DFT results

compound  symmetry  system  theory  remark  result
weberite-type Na2Te2O7  -  silver incorporated on the sodium sublattice (site 1 of 2), sublattice concentration 1/8  r2SCAN+D3(BJ)  -  M_tot per cell 0.000 μB; largest local magnetic moment (spin contribution) 0.000 μB
(100) ordered In0.5Al0.5Se surface  I4/mcm, no. 140  slab thickness = 8.1 Å  SG4  doubtful  DOS within ~0.2 eV of EF 0.165 states/eV per atom
Ag-In compound AgIn5  Cmmm, no. 65  (010) surface, slab thickness = 19.6 Å  r²SCAN  doubtful  DOS within ~0.2 eV of EF 0.360 states/eV per atom
yttrium tungsten boride YWB4  Pbam, no. 55  -  HSE  -  computed maximum bandgap in the neighbourhood of the Fermi energy 0.467 eV; computed gap between the highest occupied and lowest unoccupied levels 0.467 eV
ordered Sn0.5Si1.5GeC  P3m1, no. 156  neutral germanium vacancy defect (site 2 of 2), 32-atom host supercell  r²SCAN  -  DOS within ~0.4 eV of EF 0.166 states/eV per atom
Sc6GeS5  C2/m, no. 12  -  r²SCAN  -  average distance between S and its 6 nearest neighbours 2.635 Å
NbAlC  P4/nmm  -  r2SCAN+rVV10  -  volume per atom 13.0 Å³/atom
calcium rhodium phosphide CaRhP  P213, no. 198  -  GGA-PBEsol  -  DOS within ~0.4 eV of EF 0.309 states/eV per atom